According to r2SCAN, an O vacancy (charge +1; the missing O was bonded to 1 In, 1 Ga and 1 Zn; nearest metals In at 1.8 Å, Zn at 2.1 Å, Ga at 2.8 Å, In at 3.0 Å and Ga at 3.3 Å) in low-density amorphous InGaZnO4 (5.24 g/cm³) (remark: not checked against measurements; a learned potential made the glass; this form is never the stable one in HSE06) has a standard deviation σ of the entire In, Ga and H hyperfine pattern in ESR of 501.0 mT, an rms width of the whole ESR spectrum from In, Ga and H hyperfine coupling with the dominant nucleus omitted of 11.9 mT and a PR_spin (fraction of cell, ≈170 atoms) of 0.029.